Simulation summary

According to PBEsol, Pb2ZnH6 (I4/mmm) has a cell volume per atom of 11.2 Å3/atom.